DFT results

α-cristobalite SiO2(101) with 4.9 single Si-OH groups per nm², reaction O-H* + Hf(NEt2)4 → O-Hf(NEt2)3* + HNEt2 (first ligand exchange), slab model with a 1.63 nm² lateral cell; RPBE//r2SCAN+rVV10 (remark: not checked against measurements; includes a rearrangement after desorption; other bonds change too); desorption energy E_des (gaseous product): -1.71 eV